First-principles data

Sn at the coincidence interface of Rh(111) with Ta-terminated WC-type TaN(0001), substituting for Rh 3.3 Å from the interface plane, one solute atom per 1.00 nm², matched at 16:13 surface cells, rotated by 13.9°, TaN strained by 1.5% and 1.5% by r2SCAN meta-GGA (remark: not checked against measurements; an idealized interface, with no sites tried inside the TaN) -> segregation energy from a substitutional site in bulk Rh (negative if bound) -0.25 eV
amorphous mixed oxide of indium, gallium and zinc in the atomic proportions 1:1:2, Ga atom (bonded to 4 O at 1.80 to 1.96 Å), sample 7, generated by quenching, no defect introduced by r2SCAN with semicore states (remark: such values missed their lab check; a learned potential made the glass) -> quadrupole coupling C_Q of ⁷¹Ga 23.9 MHz
TiO2 (P42/mnm), rutile-type structure, in shear on (010) along [001], other stresses relaxed by r2SCAN meta-GGA (remark: past the first instability in r2SCAN) -> strain normal to the plane (at 3.5% shear strain) 0.1 %, strain normal to the plane (at 7% shear strain) 0.4 %, strain normal to the plane (at 10.5% shear strain) 0.7 %, strain normal to the plane (at 14% shear strain) 1.3 %, strain normal to the plane (at 17.5% shear strain) 1.9 %, strain normal to the plane (at 21% shear strain) 2.7 %
cubic Mo<sub>3</sub>Si (Pm-3n), B diffusing interstitially by RPBE + harmonic transition-state theory on rescaled r2SCAN geometries and vibrations (remark: not checked against measurements; most of the impurity would be trapped at vacancies, so a measured diffusivity would be lower) -> log10 of the diffusivity in m²/s (100 °C) -11.2, log10 of the diffusivity in m²/s (400 °C) -9.2, log10 of the diffusivity in m²/s (800 °C) -8.4, activation energy of diffusion (Arrhenius slope at 400 °C) 0.31 eV, log10 of the diffusion prefactor D0 in m²/s (400 °C) -6.9